Computed values

compound & space group & case & method & remark & result \\
\hline
TaNbMo$_{2}$ & Pmmm, #47 & +4.5% shear strain between [010] and [001] & PBEsol & - & mean distance to the nearest neighbour 2.743 Å; shortest distance from Nb to its first shell of neighbours 2.743 Å; longest distance from Nb to its first shell of neighbours 2.792 Å \\
SiO$_{2}$ & C2, #5 & +3.6% shear strain between [100] and [010] & PBEsol & - & energy relative to the unstrained cell 0.977 meV/atom; shear stress 0.503 GPa \\
In$_{4}$PAsSb$_{2}$ & I-4, #82 & - & r2SCAN & - & calculated smallest direct gap 0.201 eV \\
RuCoNiAl & F-43m & - & PBE & doubtful & density of states within about 0.2 eV of the Fermi level 0.990 states/eV per atom; spin polarisation near the Fermi level 10.50 % \\
Ni$_{4}$SnBi$_{12}$ & Im-3, #204 & - & PBE & - & formation energy 0.01 eV/atom \\
NaLaTi2O6 & P4/mmm & +1.8% shear strain between [100] and [001] & SevenNet-l3i5 (machine-learned potential) & - & energy relative to the unstrained cell 0.928 meV/atom; shear stress 1.380 GPa \\
GaAlB$_{2}$Sb$_{4}$ & Pmm2, #25 & - & PBE & - & volume 24.6 Å³/atom \\
Li$_{4}$WO$_{4}$ & I4/mmm, #139 & - & MACE-MPA-0 (machine-learned potential) & - & shear modulus (Hill average) 44.97 GPa; Young's modulus (Hill average) 116.1 GPa; elastic constant C11 174.0 GPa; elastic constant C12 68.35 GPa; elastic constant C13 58.50 GPa; elastic constant C33 126.6 GPa \\
HfVO4 & Pc & -2% biaxial strain in the (001) plane & r2SCAN & - & magnetic moment 0.17 μB/atom \\
LiPSe2 & Cc & on the lattice of LiAsSe2 & PBE & - & highest zone-centre vibration of the computed cell 385.9 cm⁻¹ \\
BaCd$_{2}$P$_{2}$ & P-3m1, #164 & on the lattice of BaCd2As2 & CHGNet 0.3.0 (machine-learned potential) & - & shear modulus (Hill average) 6.45 GPa; Young's modulus (Hill average) 18.03 GPa; elastic constant C11 37.41 GPa; elastic constant C12 24.46 GPa; elastic constant C13 25.35 GPa; elastic constant C33 38.03 GPa \\
TaCu & R-3m, #166 & - & revPBE & - & density of states within about 0.2 eV of the Fermi level 0.774 states/eV per atom; mean Fermi velocity 5.257 10⁵ m/s; energy relative to the P63/mmc structure -350.6 meV/atom \\